Computed values

Task: estimate the vdW-DF-C09 result for rhombohedral Cu₄Ag₅ [R3] (remark: doubtful: it includes the strain energy of another functional's geometry).
Answer: formation energy 0.1 eV/atom